| Crystal | System | Functional | ⟨S²⟩ value at R = 2.6 Å | ⟨S²⟩ value at R = 2.8 Å | ⟨S²⟩ value at R = 3 Å | ⟨S²⟩ value at R = 3.25 Å | ⟨S²⟩ value at R = 3.5 Å |
|---|---|---|---|---|---|---|---|
| pair of neutral Mg and Ca atoms in vacuum | lowest electronic state found, spin-unrestricted | scalar-relativistic r²SCAN | 2.03 | 2.04 | 0.12 | 0.04 | 0.00 |